DFT results

ωB97M-V/SMD//B3LYP-D4 gives the first intermediate in the aqueous cleavage of the Si-Ge bond of Si(GeH3)2(OH)-GeH3 (a cluster model of SiGe) by HF with H3O⁺ (3 further explicit waters, etchant at 1 mol/L, its parts already together, associative path; at this point: adduct) a Wiberg bond order between the central Si and the leaving Ge of 0.96, a charge of the central Si in Knizia's intrinsic atomic orbital scheme of 0.61 e, an IAO charge on the leaving Ge of 0.24 e and a Wiberg bond order (WBO) of the new silicon–fluorine bond of 0.41.
ωB97M-V/SMD//B3LYP-D4 gives aqueous Si(OH)2-Ge on an edge of a ten-atom cage cut from silicon and capped with H, as on a (100) face, with Si elsewhere (before any attack on the bond shown by the dash) a Wiberg bond order between the central Si and the leaving Ge of 0.89, a charge of the central Si in Knizia's intrinsic atomic orbital scheme of 1.15 e, an IAO charge on the leaving Ge of -0.18 e, an energy of the highest occupied molecular orbital of -8.875 eV and a LUMO energy (may be a diffuse state) of 0.431 eV.
ωB97M-V/SMD//B3LYP-D4 gives the second intermediate in the aqueous cleavage of the Si-Ge bond of SiH2(GeH3)-GeH3 (a cluster model of SiGe) by HF (6 further explicit waters, etchant at 1 mol/L, associative path; at this point: with the bond broken and a new group on the center) a Wiberg bond order between the central Si and the leaving Ge of 0.08, a charge of the central Si in Knizia's intrinsic atomic orbital scheme of 0.86 e, an IAO charge on the leaving Ge of -0.28 e and a Wiberg bond order (WBO) of the new silicon–fluorine bond of 0.52.
ωB97M-V/SMD//B3LYP-D4 gives the intermediate in the aqueous oxidation of the Si-Ge bond of Si(OH)3-GeH3 (a cluster model of SiGe) by H2O2 with HF (3 further explicit waters, etchant at 1 mol/L, its parts already together, multistep oxidation; at this point: adduct) a Wiberg bond order between the central Si and the leaving Ge of 0.82, a charge of the central Si in Knizia's intrinsic atomic orbital scheme of 1.55 e and an IAO charge on the leaving Ge of 0.11 e.
ωB97M-V/SMD//B3LYP-D4 predicts that the second intermediate in the aqueous oxidation of the Si-Ge bond of SiF3-Ge(GeH3)3 (a cluster model of SiGe) by peracetic acid (3 further explicit waters, etchant at 1 mol/L, multistep oxidation; at this point: adduct) has a Wiberg bond order between the central Si and the leaving Ge of 0.77, a charge of the central Si in Knizia's intrinsic atomic orbital scheme of 1.67 e and an IAO charge on the leaving Ge of -0.22 e.